Simulation summary

1. CSi3(100) surface (Fmm2), 6.8 Å thick film: PBE surface energy γ 1.22 J/m^2
2. wurtzite InP (P63mc), (11-20) surface, 4.2 Å film: r2SCAN surface energy γ 0.55 J/m^2 [measured: InP (F-43m): surface energy = 0.86 J/m² ((110) face, fracture surface energy)]
3. CoAuC2Se2(010) surface (Pc), 5.6 Å thick film: r2SCAN+rVV10 (remark: doubtful: it includes the strain energy of another functional's geometry) surface energy γ 0.45 J/m^2
4. tetragonal WSi2 (I4/mmm), (101) surface, 6.0 Å film: PBE surface energy γ 2.20 J/m^2
5. Ti3CN2(10-10) surface (P-3m1), 5.2 Å thick film: PBE (remark: doubtful: it includes the strain energy of another functional's geometry) surface energy γ 3.10 J/m^2
6. alpha-Ga2O3(0001) surface, 6.8 Å thick film: PBE surface energy γ 0.81 J/m^2
7. alpha-Co(0001) surface (P63/mmc), 17.8 Å thick film: EAM (force field) surface energy γ 2.31 J/m^2 [measured: Co (β (HCP), P63/mmc): mean surface energy = 2.1 J/m²]
8. LaCoAl4(001) surface (Pmma), 6.9 Å thick film: PBEsol surface energy γ 1.30 J/m^2
9. CoPtNi(001) surface (P2/m), 12.8 Å thick film: PET-OMat-S (machine-learned potential) surface energy γ 1.42 J/m^2
10. ordered Mg0.5Zn0.5O(10-10) surface (R-3m), 5.3 Å thick film: PBE surface energy γ 1.47 J/m^2
11. ordered Ge0.5Si0.5O2(001) surface (P21/c), 4.7 Å thick film: rigid-ion Morse (force field) surface energy γ 1.69 J/m^2
12. hcp Ru(10-10) surface, 11.8 Å thick film: PBE surface energy γ 2.97 J/m^2
13. B2 CoAl(110) surface, 10.1 Å thick film: RPBE (remark: doubtful: it includes the strain energy of another functional's geometry) surface energy γ 1.96 J/m^2
14. LaSi2TaO8 (I-4m2), (100) surface, 10.3 Å film: PBE (remark: doubtful: it includes the strain energy of another functional's geometry) surface energy γ 0.36 J/m^2
15. HfPtSi2(010) surface (Pmc21), 6.8 Å thick film: optB88-vdW (remark: doubtful: it includes the strain energy of another functional's geometry) surface energy γ 2.54 J/m^2
16. ZrSi2-type HfSi2(001) surface, 9.1 Å thick film: PBEsol surface energy γ 1.72 J/m^2
17. MgAl4 (P-1), (010) surface, 4.7 Å film: PBEsol surface energy γ 1.05 J/m^2
18. Na3Cl2I(11-20) surface (P-3m1), 8.5 Å thick film: PBEsol (remark: doubtful: it includes the strain energy of another functional's geometry) surface energy γ 0.25 J/m^2
19. LiRuGa2(110) surface (Fm-3m), 8.6 Å thick film: PBE surface energy γ 0.94 J/m^2
20. marcasite-type FeSe2 (Pnnm), (100) surface, 7.0 Å film: PBE (remark: doubtful: it includes the strain energy of another functional's geometry) surface energy γ 1.72 J/m^2
21. ordered Cd0.5Hg0.5Se(11-20) surface (P3m1), 6.5 Å thick film: PBEsol surface energy γ 0.25 J/m^2
22. MgTe (F-43m), (110) surface, 4.6 Å film: PBEsol+SOC (remark: doubtful: it includes the strain energy of another functional's geometry) surface energy γ 0.32 J/m^2
23. AlBNAs(11-20) surface (R3m), 4.9 Å thick film: LDA (remark: doubtful: it includes the strain energy of another functional's geometry) surface energy γ 1.57 J/m^2
24. NiAs-type SnCu(10-10) surface (P63/mmc), 7.1 Å thick film: WC (remark: doubtful: it includes the strain energy of another functional's geometry) surface energy γ 1.25 J/m^2